tetragonal Ti2SiSbTe2 (#115) by HSE06+D3(BJ) => bulk modulus B 112 GPa
FrCu3S2 (P-3m1) by DFT-PBEsol => bulk modulus B 19 GPa
CsLaPbF6 (P321), P3 order with 40% unlike pairs by PET-MAD-S 1.6 (machine-learned potential) => bulk modulus B 50 GPa
monoclinic TiSnS2Se2 (#12) by r2SCAN+rVV10 => bulk modulus B 35 GPa
orthorhombic Sc2AsSe (#59) by PET-MAD-S 1.6 (machine-learned potential) => bulk modulus B 80 GPa
Pd2AlPb (P21/c) by DFT-PBEsol => bulk modulus B 114 GPa
Rb2PdH6 (Fm-3m) by WC => bulk modulus B 14 GPa
fcc copper by CHGNet 0.3.0 (machine-learned potential) => bulk modulus B 171 GPa [measured: bulk modulus 140 GPa (fcc)]
tetragonal ZrCoGe2 (#129) by MACE-MPA-0 (machine-learned potential) => bulk modulus B 132 GPa
tetragonal HfCd (#129) by DFT-PBEsol => bulk modulus B 94 GPa
orthorhombic MnGa2SbO8 (#65) by DFT-PBEsol => bulk modulus B 204 GPa
monoclinic Al6PAs2Sb3 (#8) by PET-MAD-S 1.6 (machine-learned potential) => bulk modulus B 60 GPa
ScInGaAlSe6 (R3) by SevenNet-0+D3(BJ) (machine-learned potential) => bulk modulus B 40 GPa
In4AlP3SbAs (Cc), P1 order with 100% unlike pairs by PET-MAD-S 1.6 (machine-learned potential) => bulk modulus B 60 GPa
orthorhombic MgFePd6 (#63) by EAM (force field) => bulk modulus B 169 GPa
ZnSiPAs (Cc) by MACE-MPA-0 (machine-learned potential) => bulk modulus B 82 GPa
CrNi3 (Pmmm) by MACE-MPA-0 (machine-learned potential) => bulk modulus B 205 GPa
tetragonal FeRhCu2 (#123) by DFT (r2SCAN) => bulk modulus B 186 GPa
trigonal CoNi3Ag2 (#156) by MACE-MPA-0 (machine-learned potential) => bulk modulus B 144 GPa
cubic IrPd3 (#221), lattice fixed to that of IrRh3 by SOGGA => bulk modulus B 336 GPa
tetragonal CeNiSi (#109) by DFT (r2SCAN) => bulk modulus B 112 GPa
orthorhombic CoPd5 (#65) by EAM (force field) => bulk modulus B 203 GPa
rhombohedral CaCu2Al (#166), lattice fixed to that of BaCu2Al by DFT (r2SCAN) => bulk modulus B 28 GPa
cubic LiHfRhSn (#216) by DFT-PBEsol => bulk modulus B 143 GPa